According to r²SCAN+rVV10, W2RuPt (space group Pmmm) has an E_form of -0.1 eV atom⁻¹.